formula, symmetry, functional, DOS within ~0.4 eV of E_F [states/eV per atom]
Zr2PSe2, C2/m, HSE03+SOC, 0.276